Computed values

RPBE//rev-vdW-DF2 gives the reaction Cu(hfac)(vtms)* → Cu(CF3C(O)CC(CF3)O)(vtms)* + H* on Al-terminated θ-CuAl2(001) precovered with 15.9 Al per nm² (1.83 nm² cell, hfac: hexafluoroacetylacetonate, vtms: vinyltrimethylsilane, SiC5H12) (remark: the barrier may be far too high, as the path may not begin at the reactant's lowest pose; the clean surface was searched harder than the layer) a change in apparent activation energy relative to the clean surface, both measured from the gas phase of 0.37 eV.
DFT-HSE06 gives Bi on S's site in Zn4SeS3 in P-43m (an ordered alloy) (remark: this charge state isn't settled) a minimum Bi–Zn interatomic distance in charge state 0 of 2.60 Å, an off-center displacement of Bi (charge state 0) of 0.03 Å, a minimum Bi–Zn interatomic distance in charge state -1 of 2.53 Å and an off-center displacement of Bi (charge state -1) of 0.01 Å.
RPBE on rescaled r²SCAN geometries gives an isolated [110] wire in vacuum, 2.03 nm in diameter, of Al$_{3}$Sc (scandium trialuminide) in Pm$\bar{3}$m (longitudinal transport at 300 K, one 110-atom Al$_{82}$Sc$_{28}$ unit per period) (remark: not checked against measurements; a slightly lower magnetic state may exist) a ballistic Landauer conductance at μ − E$_{F}$ = -0.2 eV of 15.2 G₀, a ballistic Landauer conductance at μ − E$_{F}$ = -0.1 eV of 15.5 G₀, a ballistic Landauer conductance at μ − E$_{F}$ = +0.1 eV of 12.5 G₀ and a ballistic Landauer conductance at μ − E$_{F}$ = +0.2 eV of 10.6 G₀.
HSE06-D3(BJ)//r²SCAN+rVV10 predicts that the etch step (*Ge)GeCl3 + Cl(g) → *Ge• + GeCl4(g) (Cl• breaking the last Ge-Ge back bond) on mono-H-terminated Ge(111), one H per top-layer Ge (in-plane supercell area: 1.25 nm2) (remark: not checked against measurements; its electronic state is in doubt) has a product desorption energy of 0.46 eV.
DFT-r2SCAN gives interstitial O near SiO$_{2}$ on polar GaN faces (6.2 Å into the amorphous SiO2 from interface 1, the Ga face, (0001), of GaN against SiO2, bonded to 1 O + 1 Si at charge +1, bonded to 1 Ga + 1 Si at charge -2) (remark: one site in one model; its depth differs with its charge; the same calculation in HSE06 missed its lab check) an effective electron correlation energy, U_eff, of the defect in charge state 0 of 0.84 eV and an effective electron correlation energy, U_eff, of the defect in charge state -1 of 1.71 eV.
PBEsol on rescaled r²SCAN geometries predicts that a freestanding 0.65-nm-thick (11$\bar{2}$0)-oriented thin film of MoP (molybdenum phosphide) in P$\bar{6}$m2 (4-atomic-layer slab, ordered Cl adsorption on the top side at a coverage of 5.6 × 10¹⁴ atoms/cm²) (remark: this method missed its lab check on elements' work functions) has a WF (avg. of top and bottom faces) of 4.79 eV.
ωB97M-V//ωB97X-D3(BJ) predicts that the gas-phase dissociation IrCp(CO)(NCMe)⁻ → Ir(CO)(NCMe) + Cp⁻ (NCMe: acetonitrile) (remark: not checked against measurements; the ion may have a lower form) has a dissociation energy at 0 K of 1.91 eV.
DFT-HSE06 gives Ag on the Ga site in α-gallium nitride (charge 0, spin 1, about Cs symmetry, nucleus: N with 3 Ga at 1.93 to 1.95 Å and 1 Ag at 2.18 Å, with the most spin, mean of 2 alike) a PAW-sphere p spin population of the atom of 0.327 electrons.
r²SCAN+rVV10 predicts that the reaction Si-N + HCl → Si-Cl + H-N of one molecule with one Si-N bond in hydrogenated amorphous SiCN with 21 atomic percent hydrogen (simulated as Si$_{46}$N$_{32}$C$_{26}$H$_{28}$) (one representative bond, length 1.73 Å, reacting Si center with 2 N and 2 C neighbors, departing N with 3 Si at 121° and 122° relative to the bond) (remark: barely checked against measurements; the glass is a bond-switching model; this glass's gap and easiest reactions may be those of defects; probably about 0.2 eV too low, to judge by coupled cluster on molecules; the attacked bond doesn't fully break) has a barrier height ΔE‡ relative to the infinitely separated molecule and glass of 1.98 eV and a reaction barrier measured from the molecule's most stable state beside the bond of 1.00 eV.
ωB97M-V//ωB97X-D3(BJ) predicts that the gas-phase ligand exchange Co(Me-amd)2 + AlH3 → CoH(Me-amd) + AlH2(Me-amd) (Me-amd: N,N'-dimethylacetamidinate) (remark: not checked against measurements) has a heat of reaction ΔH at 298 K of -56.6 kJ mol⁻¹, a Gibbs free energy change for the reaction at 100 °C and 1 bar of -73.7 kJ mol⁻¹, a Gibbs free energy change for the reaction at 200 °C and 1 bar of -79.0 kJ mol⁻¹, a Gibbs free energy change for the reaction at 300 °C and 1 bar of -84.3 kJ mol⁻¹ and a Gibbs free energy change for the reaction at 400 °C and 1 bar of -89.8 kJ mol⁻¹.
rev-vdW-DF2 predicts that Rh(CH2CHCHCH2)Cp adsorbed on Rh(111) precovered with 12.7 H per nm² (periodic surface cell of 1.57 square nanometres) has a net Bader charge of the adsorbate of 0.18 e, an adsorption-induced work function shift Δφ of -0.96 eV and a wavenumber of the stiffest harmonic adsorbate mode of 3114 1/cm.
LAK on r²SCAN geometries gives a Zn atom (bonded to 4 O; 3.72 Å from the defect) at an O vacancy (charge +2; the missing O was bonded to 1 In and 2 Zn; nearest metals Zn at 2.0 Å, Zn at 2.4 Å, In at 2.7 Å, Ga at 3.1 Å and Ga at 3.5 Å) in amorphous In-Ga-Zn oxide (In:Ga:Zn = 1:1:2) (remark: such values missed their lab check; a learned potential made the glass) a ⁶⁷Zn NMR quadrupolar coupling parameter C_Q of 48.1 MHz.
HSE06 on r²SCAN geometries gives an O atom (of a hydroxyl; neighbours Ga at 1.86 Å (which has 4 O), Ga at 1.88 Å (5 O); H at 0.994 Å; 0.99 Å from the defect) at interstitial H (charge +1; as a hydroxyl; nearest metals Ga at 2.5 Å, Ga at 2.6 Å, Ga at 2.8 Å, Ga at 2.9 Å and In at 3.1 Å) in amorphous In-Ga oxide (In:Ga = 1:2) (remark: such values missed their lab check; a learned potential made the glass; includes a lasting rearrangement of the glass) a ¹⁷O quadrupolar coupling constant C_Q of 6.75 MHz and an EFG asymmetry parameter η of 0.62.
r²SCAN on r²SCAN+rVV10 geometries gives a C atom (in C4H10AlO; bonded to 3 H and Al) of the adsorbed product of the step AlMe2(OiPr) → AlMe(OiPr)* + Me* on ZnO(10$\bar{1}$0) (wurtzite, clean surface) (surface concentration Γ = 0.75 nm⁻²) (remark: the product may have lower forms) a ground-state q$_{Bader}$(C) of -0.71 e, a q$_{Bader}$(C) with the core hole (hole charge included) of -1.36 e and an adsorbate's uptake of Bader electrons in response to core ionisation (overstates the charge transfer) of 0.16.
DFT-HSE06 predicts that Rh on the Ti site in tetragonal barium titanate in P4mm (remark: the perfect host is probably unstable at 0 K; less sure for a partly filled d or f shell; a charge may not be stable; the carriers may be the host's own; the host's gap is unsure) has a (+3/+2) charge transition level above the VBM of 0.20 eV.
r²SCAN+rVV10 gives the band of the O-H stretch of hydrogen-bonded OH bonded to Si (one mode per cell) at the reacting site after the step O-HfCl3* + MeNH2 → O-HfCl2(NHMe)* + HCl (earlier: HfCl4 binds at O-H and loses Cl as HCl) on SiO$_{2}$(101) (α-cristobalite, 4.9 single silanols/nm²) (slab model with a cell area of 1.6 nm²) (remark: the product may have lower forms) an average length of the stretching bonds of 0.995 Å, a bond-parallel Cartesian force constant k$_{∥}$ between the two bonded atoms of 34.1 eV/Å² and a H···N hydrogen bond distance of 1.82 Å.